formula & space group & system & experimental value & functional & remark & heat of formation [eV per atom] \\
\hline
AuZn3 & I4/mmm & - & AuZn3 (Pm-3n): formation enthalpy -93.8 kJ/mol (298 K) & BEEF-vdW & - & -0.10 \\
orthorhombic VNbC$_{2}$ & Pmmn & 4 + 4 superlattice & - & r²SCAN & - & -0.58 \\
LuScSe4 & P4/nmm & 2 + 2 superlattice & - & HSE & doubtful: it includes the strain energy of another functional's geometry & -1.52 \\
trigonal ordered Sr$_{0.5}$Ca$_{0.5}$AuBi & P3m1 & 2 + 2 superlattice & - & HSE & doubtful: it includes the strain energy of another functional's geometry & -0.77 \\
trigonal Mo$_{2}$V & P$\bar{3}$m1 & - & - & OFR2 & doubtful: it includes the strain energy of another functional's geometry & -0.12 \\
Sc3CuPt & P2/c & 2 + 2 superlattice & - & GGA-PBEsol & - & -0.56 \\
Mg4NiPdAl2 & P-6m2 & 1 + 1 superlattice & - & GGA-PBEsol & - & -0.36 \\
NbNi2 & Immm & - & - & r2SCAN+rVV10 & doubtful: it includes the strain energy of another functional's geometry & -0.19 \\
orthorhombic Cu$_{4}$ScGd & Pmna & 2 + 2 superlattice & - & PET-OMat-S (machine-learned potential) & - & -0.23 \\
tetragonal Ba$_{2}$OTe & P4/nmm & - & - & GAM & - & -1.90 \\
cubic AlNb$_{6}$Sb & F4$_{1}$32 & 2 + 2 superlattice & - & OFR2 & - & -0.26 \\
monoclinic B$_{4}$SbAsP$_{2}$ & Pm & 1 + 1 superlattice & - & PET-OMat-S (machine-learned potential) & - & -0.03 \\
cubic CdKF$_{3}$ & - & - & - & PBEsol+D3(BJ) & doubtful: it includes the strain energy of another functional's geometry & -2.41 \\
CaLaTeSe & P4mm & 4 + 4 superlattice & - & vdW-DF-cx & doubtful: it includes the strain energy of another functional's geometry & -1.84 \\
orthorhombic FeWSc & Imma & - & - & r²SCAN & doubtful & 0.06 \\
trigonal SnMgPbSe$_{3}$ & P3m1 & - & - & GGA-PBEsol & - & -0.71 \\
tetragonal ordered Hf$_{0.25}$Ti$_{0.25}$Zr$_{0.5}$TaGe & P4mm & 2 + 2 superlattice & - & r²SCAN & - & -0.64 \\
monoclinic Pt$_{4}$PdV & C2/m & - & - & DFT-LDA & doubtful: it includes the strain energy of another functional's geometry & -0.29 \\
orthorhombic Mg$_{4}$ZnSiAl$_{4}$ & Pmmm & 1 + 1 superlattice & - & PET-OMAD-S (machine-learned potential) & - & 0.03 \\
orthorhombic Pd$_{5}$Fe & Cmmm & - & - & PET-OMat-S (machine-learned potential) & - & -0.10 \\
tetragonal FeMnTa$_{8}$P$_{2}$ & P4/m & 2 + 2 superlattice & - & GGA-PBEsol & - & -0.43 \\
CsKCAs2 & Cm & 1 + 1 superlattice & - & PET-OMAD-S (machine-learned potential) & - & 0.08 \\
orthorhombic SnCu$_{2}$STe$_{2}$ & Imm2 & - & - & r2SCAN+SOC & doubtful: it includes the strain energy of another functional's geometry & -0.23 \\
rhombohedral Pt$_{2}$Ag$_{3}$Ti$_{3}$ & R$\bar{3}$m & 1 + 1 superlattice & - & vdW-DF-cx & doubtful: it includes the strain energy of another functional's geometry & -0.21 \\